| Compound | Symmetry | Case | Functional | Remark | Result |
|---|---|---|---|---|---|
| AgNa$_{2}$AsO$_{4}$ | I-4 | - | BEEF-vdW | doubtful: the result may have an error that comes from the set-up or the analysis | frequency of the lowest Γ-point optical mode (negative values denote imaginary frequencies) -129.7 1/cm |
| AsSeBr | P2$_{1}$/m | - | vdW-DF3-opt2 | without LO-TO splitting | ω$_{max}$(Γ) 250 1/cm |
| La$_{2}$Br$_{4}$ICl | Amm2 | at a pressure of 4 GPa | r2SCAN | - | frequency of the lowest Γ-point optical mode (negative values denote imaginary frequencies) 60.42 1/cm; average high-frequency dielectric constant 4.670; directionally averaged long-wavelength refractive index 2.161 |
| Fr2CuAgO4 | Amm2 | +3% uniaxial strain along [100], other dimensions held | PBEsol | without LO-TO splitting | ω$_{max}$(Γ) 602 1/cm |
| TlKCs$_{2}$F$_{4}$ | Cm | - | r2SCAN-L | - | V/N 24.3 Å^3/atom |
| MgCd2ZnSO3 | Pm | - | PBEsol | - | formation energy from the elements -1.38 eV per atom |
| Cu$_{4}$NiRu | P4/mmm | - | PBEsol | - | V/N 11.5 Å^3/atom |
| MoMg$_{2}$O$_{5}$ | Cmcm | - | r2SCAN | - | Γ-point frequency of the computational cell's topmost phonon branch 859.6 1/cm |
| Ti4C2SSe | P-6m2 | - | r2SCAN | - | resistivity ρ at 300 K 20.2 μΩ-cm |
| Li2PbGeS3Se | Cm | -1% biaxial strain in the (010) plane | PBEsol | without LO-TO splitting | ω$_{max}$(Γ) 394 1/cm |
| MgCdSeTe | I212121 | - | PET-OMAD-S (machine-learned potential) | - | B$_{0}$ 42 GPa |
| Sc$_{2}$CuAgSe$_{4}$ | I-42m | under uniaxial strain of +0.75% in the [001] direction | r2SCAN | - | lattice parameter along the a axis 5.993 Å; c lattice constant 11.49 Å; density ρ 4.643 g/cc; nearest-neighbor distance averaged over all atoms 2.497 Å; minimum first-shell distance around Sc 2.578 Å; longest Sc–X distance (X = first-shell neighbor) 2.578 Å |
| TaHf$_{3}$S$_{6}$Se$_{2}$ | C2/m | - | rVV10 | - | mean density of states in a window of roughly ±0.4 eV centred on E$_{F}$ 0.358 states/eV per atom |
| SbRh$_{3}$ | Pm-3m | (001)-plane biaxial strain: -1.2% | WC+SOC | - | mean density of states in a window of roughly ±0.2 eV centred on E$_{F}$ 0.597 states/eV per atom; mean Fermi speed 3.174 10⁵ m/s |
| ZnCu$_{2}$Hf | P4/mmm | in the unit cell of HfIr$_{2}$Zn | HSE06 | doubtful | mean Fermi speed 4.152 10⁵ m/s |
| Be$_{2}$Cd$_{2}$S$_{3}$Se | Amm2 | - | PBEsol | - | V/N 19.6 Å^3/atom |